Calculated properties

r²SCAN+rVV10 gives trigonal SrCdSbH (No. 156) a formation energy of -0.67 eV per atom.
B3LYP gives tetragonal LuBiO4 (No. 125) a calculated band gap of 2.40 eV.
DFT (r2SCAN) gives a neutral S vacancy in CuHg2GaS4 (I-4) (S-rich) a formation energy of 1.88 eV.
hybrid DFT (HSE06) gives monoclinic Sr3Ge2As4 (No. 15) a calculated band gap of 1.26 eV.